First-principles data

compound, symmetry, theory, formation energy [eV/atom], observed
Rh2PS3, "P21, no. 4", PBE, -0.6, -
Ba4(Se2)(SeH)2F4, "I4/mmm, no. 139", r²SCAN+rVV10, -2.5, -
Cs9Cr7O24, R3, r²SCAN+U, -2.0, -
CsCa(NO2)3, "R3, no. 146", HSE06, -1.0, -
SrMgGe, "P4/nmm, no. 129", PBE, -0.5, -
Ag2SnTe2Se, "Cm, no. 8", HSE06, -0.3, -
KBaSrBiO5, "Cc, no. 9", r2SCAN, -2.0, -
Y2MnCo3, R-3m, r2SCAN, -0.1, -
Mn3Sn2Sb, Cmcm, r2SCAN, -0.1, -
Sc2SeS2, "Fddd, no. 70", r²SCAN+rVV10, -2.1, -
NaCoSeCl, "P4/nmm, no. 129", r²SCAN+rVV10, -1.1, -
Hg2MnBr6, "P-31m, no. 162", r²SCAN+U+rVV10, -0.8, -
Cs6Fe4O7Te2, P-3m1, r²SCAN+rVV10, -1.6, -
Cs3As, "I4/mcm, no. 140", r²SCAN+rVV10, -0.3, -
Lu3AlO6, "R-3, no. 148", HSE06, -3.5, -
KNO2, "Cm, no. 8", r²SCANh, -1.0, "formation enthalpy -370.2 kJ/mol (monoclinic, 298 K)"